Calculated properties

Within r2SCAN meta-GGA, ZnF3 in Pm-3m is found to have a shear modulus of 40.0 GPa, a Young's modulus of 105 GPa, a Poisson's ratio σ of 0.31, a D_calc of 3.72 g cm⁻³, an inverse volume compressibility of 93.9 GPa and a universal anisotropic index of 2.8.